First-principles data

[HSE06] AlB2-type YB2, r2SCAN-relaxed structure: ⟨vF⟩ = 7.64 ×10⁵ m/s
[HSE06] WNiP2 (space group P63/mmc, #194), r2SCAN-relaxed structure: ⟨vF⟩ = 5.97 ×10⁵ m/s
[LAK] SrAu3In3 (space group Pmmn, #59), r²SCAN geometry, a < b < c setting: ⟨vF⟩ = 8.40 ×10⁵ m/s
[PBEsol] HfGa2 (space group I41/amd, #141), r2SCAN-relaxed structure: ⟨vF⟩ = 6.09 ×10⁵ m/s
[HSE06] LuPdGa (space group Pnma, #62), at the r2SCAN equilibrium geometry, lattice constants ordered b < a < c: ⟨vF⟩ = 6.30 ×10⁵ m/s
[r2SCAN] Rb3Cu8Se6 (space group C2/m), r2SCAN structure, axes b < c < a: ⟨vF⟩ = 2.51 ×10⁵ m/s
[PBEsol] fcc Ir (space group Fm-3m), r2SCAN structure: ⟨vF⟩ = 8.53 ×10⁵ m/s
[HSE06] LaPd2Si2 (space group I4/mmm, #139), r2SCAN-relaxed structure: ⟨vF⟩ = 8.25 ×10⁵ m/s
[LAK] antiperovskite Sc3AlC, r2SCAN-relaxed structure: ⟨vF⟩ = 2.96 ×10⁵ m/s
[LAK] Pb2Bi2Te5 (space group P-3m1, #164), r2SCAN-relaxed structure (remark: without dispersion, so weakly bound layers or chains may lie too far apart; its Fermi surface is small, so slight doping could change this greatly; it has a gap, or nearly one, in some functional, so may be no metal): ⟨vF⟩ = 4.03 ×10⁵ m/s
[HSE06] ZrCu2Zn (space group Fm-3m), r2SCAN structure: ⟨vF⟩ = 6.96 ×10⁵ m/s
[r2SCAN] Hf2InC MAX phase, r2SCAN-relaxed structure: ⟨vF⟩ = 7.33 ×10⁵ m/s
[HSE06] Mg2Ir5BeB2 (space group P4/mbm, #127), r2SCAN-relaxed structure: ⟨vF⟩ = 8.41 ×10⁵ m/s
[PBEsol] orthorhombic Cu2GeSe3, r2SCAN-optimized geometry with lattice parameters a < c < b (remark: it has a gap, or nearly one, in some functional, so may be no metal): ⟨vF⟩ = 3.38 ×10⁵ m/s
[r²SCAN + spin-orbit coupling] Ag2BiO3 (space group Pnna, #52), r²SCAN geometry, a < b < c setting (remark: its Fermi surface is small, so slight doping could change this greatly): ⟨vF⟩ = 3.12 ×10⁵ m/s
[r2SCAN] Sr7Au3 (space group P63mc), r2SCAN structure: ⟨vF⟩ = 2.81 ×10⁵ m/s
[PBEsol] Mo2GaC MAX phase (space group P63/mmc, #194), r2SCAN-relaxed structure: ⟨vF⟩ = 5.05 ×10⁵ m/s
[r²SCAN + spin-orbit coupling] Rb5Cd2Tl11 (space group Amm2, #38), r2SCAN-optimized geometry with lattice parameters a < c < b: ⟨vF⟩ = 4.09 ×10⁵ m/s
[HSE06] Mg2TiIr5B2 (space group P4/mbm, #127), r2SCAN-relaxed structure: ⟨vF⟩ = 7.18 ×10⁵ m/s
[PBEsol] Ca2Hg (space group Pnma, #62), at the r2SCAN equilibrium geometry, lattice constants ordered b < a < c: ⟨vF⟩ = 3.41 ×10⁵ m/s
[r²SCAN + spin-orbit coupling] PdAsSe (space group P213, #198), r2SCAN-relaxed structure: ⟨vF⟩ = 4.41 ×10⁵ m/s
[r²SCAN + spin-orbit coupling] SrIrIn4 (space group Pmma, #51), r2SCAN-relaxed structure, b < c < a: ⟨vF⟩ = 6.77 ×10⁵ m/s
[LAK] SrPd2As2 (space group I4/mmm, #139), r2SCAN-relaxed structure: ⟨vF⟩ = 7.10 ×10⁵ m/s
[r²SCAN + spin-orbit coupling] LaNiC2 (space group Amm2, #38), r²SCAN geometry, a < b < c setting: ⟨vF⟩ = 3.40 ×10⁵ m/s
[HSE06] ThCr2Si2-type SrCo2Si2, r2SCAN-relaxed structure: ⟨vF⟩ = 7.41 ×10⁵ m/s
[HSE06] L12 TiRh3, r2SCAN-relaxed structure: ⟨vF⟩ = 6.82 ×10⁵ m/s
[r2SCAN] Rh3Te4 (space group C2/m, #12), r2SCAN-relaxed structure, b < c < a: ⟨vF⟩ = 5.48 ×10⁵ m/s
[LAK] C15 RbBi2, r2SCAN-relaxed structure (remark: without dispersion, so weakly bound layers or chains may lie too far apart): ⟨vF⟩ = 12.4 ×10⁵ m/s
[HSE06] SrMg (space group Pm-3m, #221), r2SCAN-relaxed structure: ⟨vF⟩ = 7.32 ×10⁵ m/s
[r2SCAN] rutile TaO2 (space group P42/mnm), r2SCAN structure (remark: the lattice has imaginary phonons at 295 K in one or more functionals): ⟨vF⟩ = 6.13 ×10⁵ m/s
[r²SCAN + spin-orbit coupling] ScNi4As2 (space group P42/mnm, #136), r2SCAN-relaxed structure: ⟨vF⟩ = 2.95 ×10⁵ m/s
[HSE06] Ni2HfGa (space group Fm-3m), r2SCAN structure: ⟨vF⟩ = 4.91 ×10⁵ m/s